First-principles data

Formula	Symmetry	Case	Method	Result
monoclinic GeLi2Sn3Te6	C2/m	-	TASK	density of states within about 0.4 eV of the Fermi level 0.323 states/eV per atom
cubic manganese technetium fluoride (MnTcF6)	Fm-3m	AFM, alternating (111) planes	DFT (PBEsol)	largest spin moment on one atom 4.408 μB
hexagonal potassium scandium oxide (KScO2)	P6_3/mmc	at 10 gigapascals	r2SCAN meta-GGA	bulk modulus 152 GPa
orthorhombic AsGa5N2P2	Imm2	uniaxial strain ∥ [010]: +1%	HSE06 hybrid DFT	calculated smallest direct gap 1.350 eV